DFT results

DD-PBE0 on HSE06 geometries run on HfZrO4 (Pc), N_O-N_O associate, polar orthorhombic phase, Hf and Zr in alternate (001) planes, charge +3, spin 1/2, on the O site with 2 Hf and 1 Zr at a mean 2.11 Å and the O site with 2 Hf and 2 Zr at a mean 2.19 Å, about C1 symmetry, nucleus: O with 2 Zr at 2.14 to 2.31 Å and 2 Hf at 2.19 Å, 4.39 Å from the atom with the most spin finished: ¹⁷O Fermi contact term = -2.85 MHz, uniaxial hyperfine constant b of the oxygen-17 nucleus (A∥ = a + 2b) = -1.23 MHz, ¹⁷O quadrupolar coupling constant C_Q = -0.68 MHz, net unpaired spin inside the atomic Voronoi polyhedron = 0.007 electrons